Computed values

Q: What does r2SCAN+rVV10 give for Cs2TlAs3P4 in Cc?
A: The bulk modulus is 13 GPa.

Q: What does Boltzmann equation in r2SCAN+rVV10 give for Tl2MgSnTe4 in I-42m, No. 121 (temperature: 300)?
A: The average lattice thermal conductivity at 300 K (r2SCAN+rVV10) is 0.37 W/m-K, the lattice thermal conductivity along the least conductive direction at 300 K (BTE, r2SCAN) is 0.28 W/m-K, the κ_ph anisotropy ratio (max/min, 300 K, r2SCAN-BTE) is 2.05, the r2SCAN BTE mode-averaged phonon linewidth normalized by frequency at 300 K is 6.91 % and the off-diagonal share of the lattice thermal conductivity at 300 K from r2SCAN Boltzmann transport is 18.97 %.

Task: estimate the r2SCAN meta-GGA result for a (111)-oriented L12 zirconium trialuminide surface in Pm-3m, No. 221.
Answer: surface energy per unit area 1.09 J m-2

Q: What does vdW-DF-cx give for YAlSi in Cmcm?
A: The formation energy from the elements is -0.48 eV per atom.

Q: What does r2SCAN+rVV10 give for a (0001)-oriented LiAlP2S6 surface in P-31c, No. 163?
A: The surface energy per unit area is 0.13 J m-2.

Q: What does Boltzmann equation in r2SCAN give for NaNbO2 in P6_3/mmc, No. 194 (temperature: 300)?
A: The r2SCAN BTE lattice thermal conductivity at 300 K, averaged over x, y and z is 30.94 W/m-K, the κ_lat along the lowest-conductivity axis (T = 300 K, r²SCAN) is 8.78 W/m-K, the κ_L,max/κ_L,min (r2SCAN, 300 K) is 4.8, the mean fractional phonon linewidth ⟨Γ/ω⟩ at T = 300 K from r²SCAN is 0.9 % and the off-diagonal share of the lattice thermal conductivity at 300 K from r2SCAN Boltzmann transport is 0.00 %.

Q: What does PBE0 give for Ba3Si6O7(CN2)2N4 in P1, No. 1?
A: The magnetization M is 0.00 μ_B/atom.

Q: What does r2SCAN meta-GGA give for Zr8C2N3 in C2/m?
A: The ħω_p (r²SCAN) is 2.80 eV, the r2SCAN resistivity of a square wire of width 8 nm at 300 K is 75.4 μΩ·cm, the ρ_ph(77 K) from Ziman's formula with r2SCAN is 7.07 μΩ·cm, the Drude momentum relaxation time at T = 300 K calculated with r²SCAN is 9.6 fs, the r2SCAN relative temperature coefficient of the electron-phonon resistivity, d(ln ρ)/dT, at 300 K is 0.412 % per K and the maximum-to-minimum directional resistivity ratio is 1.32.

Task: estimate the r2SCAN+U result for Cu2MgO4 in P2/m (temperature: 300).
Answer: c-axis lattice thermal conductivity at 300 K from the Boltzmann transport equation with r2SCAN+U 10.10 W/m-K

Q: What does HSE06 hybrid DFT give for Zn4As8O7 in P3 (carriers: electrons) (remark: or more)?
A: The HSE06 conduction-band effective mass in the heavy-mass direction is 50 m_0.

Task: estimate the r2SCAN meta-GGA result for a (0001)-oriented TaSi2N4 surface in R3m, No. 160.
Answer: surface energy per unit area 0.04 J m-2

Task: estimate the r2SCAN meta-GGA result for the (10-11) surface of LiCoPd2Be14 in P3m1 (no spin).
Answer: surface energy per unit area 2.14 J m-2

Q: What does r2SCAN meta-GGA give for the (001) surface of Mg2HgZnSb4 in Pc?
A: The surface energy per unit area is 0.37 J m-2.

Task: estimate the r2SCAN meta-GGA result for Sb2Te in P21/m (element: Sb).
Answer: main component V_zz of the antimony EFG tensor -16.53 10²¹ V/m², EFG asymmetry parameter η at Sb 0.20, antimony-121 quadrupolar coupling constant C_Q 217.1 MHz and highest nuclear quadrupole resonance frequency of ¹²¹Sb 64.6 MHz

Q: What does r2SCAN+rVV10 give for a (100)-oriented pyrite-type magnesium ditelluride surface?
A: The surface energy per unit area is 0.41 J m-2.

Q: What does HSE06 hybrid DFT give for LuYGaSbO7 in Imma?
A: The computed bandgap energy is 4.37 eV.